| Formula | Symmetry | System | Functional | Remark | Result |
|---|---|---|---|---|---|
| hydroxylated α-Al2O3(0001), with 15.3 bridging OH per nm² | - | C atom (in a molecule with no bond to the surface; bonded to 3 H and N; one of 6 alike) of intact adsorbed ZrCp(NMe2)3, coverage 0.73 per nm² | r2SCAN ΔSCF on r2SCAN+rVV10 geometries | not checked against measurements | C 1s core-level shift relative to C bonded to 3 H and N in gas-phase ZrCp(NMe2)3 -1.22 eV; initial-state part of the C 1s shift (relative to C bonded to 3 H and N in gaseous ZrCp(NMe2)3) -0.33 eV; screening contribution to the C 1s CLS vs. C bonded to 3 H and N in gas-phase cyclopentadienyl tris(dimethylamido)zirconium -0.89 eV |
| the reaction SiH2I2* → SiHI2* + H* on Si-terminated TaSi2(10-12) precovered with 9.2 Cl per nm² | - | 1.53 nm² cell | harmonic transition-state theory on rev-vdW-DF2 | this method missed its lab check on clean surfaces' barriers; the layer has a lower arrangement that the search missed; the surface itself rearranges; counts from the reactant's rearranged layer; the top may be too high, as its layer is in a higher form than the reactant's; may include a further rebuilding of the surface; the layer is metastable | base-10 logarithm of the reaction probability per incident gas molecule at 300 °C, if not blocked by the layer -18.1 |
| InSb (space group F-43m) doped with 2.3×10²⁰ cm⁻³ Mg occupying 1.56% of the In sublattice | - | regular array of uncharged dopant atoms, r2SCAN+rVV10-optimized cell of the undoped host, spin-orbit effects omitted | TASK on r2SCAN geometries | the same calculation in HSE06 missed its lab check | energy upshift ΔE of the fundamental absorption edge 0.305 eV; hole Drude effective mass 0.360 m_e; ħω_p 0.929 eV |
| dissociation of adsorbed I2 into 2 adsorbed I atoms on W(110) | - | - | harmonic transition-state theory on RPBE//rev-vdW-DF2 | no saddle, as the path falls straight to the products; a reactant or product has no intact minimum | log10 of the reverse rate constant in s⁻¹ at 300 °C, per site at unit coverages -7.9 |
| TiAl | P4/mmm | free-standing 2.95 nm thick (110) film, indices of the four-atom cell, 21 atomic layers, both faces Al-terminated, 300 K, current along [1-10], by projection on atomic spheres | r²SCAN | magnetic here, unlike the bulk, perhaps spuriously; functionals differ widely on its moments | layer-resolved ballistic conductance fraction (layer 7 from the top, Al plane) 0.5 %; layer-resolved ballistic conductance fraction (layer 8 from the top, Ti plane) 10.4 %; layer-resolved ballistic conductance fraction (layer 9 from the top, Al plane) 0.6 %; layer-resolved ballistic conductance fraction (layer 10 from the top, Ti plane) 10.5 %; layer-resolved ballistic conductance fraction (layer 11 from the top, Al plane) 0.5 % |
| rhombohedral dibismuth triselenide | R-3m | Y substitutional on Bi (Y_Bi), chemical potentials referenced to the elemental phases | HSE06 | a hybrid suits this metal reservoir poorly; not checked against measurements | formation energy ΔEf with the Fermi level at the center of the bandgap -4.34 eV; preferred defect charge q with the electron chemical potential at mid-gap 0.00 e; defect formation energy of the 0 charge state for EF at the valence band edge -4.34 eV |
| La2Si2O7 (amorphous) | - | one He atom | transition-state theory on r2SCAN+rVV10 | not checked against measurements; a learned potential made the glass; uncertain by an order of magnitude or more; a real film may be far more permeable | dilute-gas permeability at 25 °C (log10 of the value in mol/(m s Pa), median of 5 cells) -29.1; dilute-gas permeability at 200 °C (log10 of the value in mol/(m s Pa), median of 5 cells) -23.2; dilute-gas permeability at 400 °C (log10 of the value in mol/(m s Pa), median of 5 cells) -20.3; dilute-gas permeability at 900 °C (log10 of the value in mol/(m s Pa), median of 5 cells) -17.3 |
| clean AlN(10-10) | - | surface N atom (bonded to 3 Al, and to Cl of the adsorbate; level with the adsorbate-free surface's top heavy atom) beside reacted Cl2 (split into Cl (on Al) and Cl (on N)), areal coverage of 1.08 per square nanometer | r2SCAN ΔSCF on r2SCAN+rVV10 geometries | its lab check passed, but had no case like this; other products may be lower; less sure, as electrons probably drifted into a level that the hole pulls down | N 1s core-level binding energy (CLBE, from the surface's pre-adsorption vacuum level, aligned to one measured peak) 403.43 eV; N 1s core-level shift with respect to the substrate line 2.32 eV; final-state component of the N 1s CLS (referenced to the substrate line) 0.20 eV |
| substitutional N on an O site with added H near the amorphous HfO2/amorphous InGa3Zn2O8 interface | - | a-InGa3Zn2O8 side of interface 1, d = 0.6 Å | r²SCAN | one site in one model; includes a wider rearrangement of the stack; an unsure charge correction; the passivant doesn't stay bonded at the defect; not checked against measurements | binding energy relative to interstitial H 4.9 Å into amorphous InGa3Zn2O8, bound positive, Fermi level at the amorphous InGa3Zn2O8 valence band edge 0.56 eV; hydrogen binding energy with respect to interstitial H 4.9 Å into amorphous InGa3Zn2O8 (positive = bound), Fermi level in the middle of the amorphous InGa3Zn2O8 band gap 0.56 eV |
| bimolecular surface step Ni(tmeda)(CH3)Cl* + H* → Ni(tmeda)Cl* + CH4* on Ni(111) | - | tmeda: tetramethylethylenediamine | optB88-vdW//rev-vdW-DF2 | this method puts whole depositions too far uphill | reaction energy with each species adsorbed separately -0.96 eV |
| a C dangling bond (backed by three Si, a C adatom over a second-layer C) near the interface of SiO2 on the polar faces of 4H-SiC | - | 0.5 Å into the amorphous SiO2 from interface 1, the Si face, (0001), of 4H-SiC against SiO2, total charge 0, reaction: C• + HF → C-F + H | RPBE | one path at one site in one model; the released atom ends up bonded, not free; an end point may not be fully relaxed; not checked against measurements | relative energy of the final state (zero: separated neutral dangling bond and HF gas molecule) 0.02 eV |
| m-hafnium(IV) oxide | - | In substitutional on Hf adjacent to a Nb substitutional on Hf (In_Hf–Nb_Hf), N↑ − N↓ equivalent to 0 μB at q = 0 and 1 μB at q = -1 | DD-r2SCAN + one-dimensional multiphonon theory with HSE06 coupling | such values missed their lab check badly, and real capture can be far faster | direct NMP electron capture cross section, 300 K, charge state 0 7.4e-18 cm² |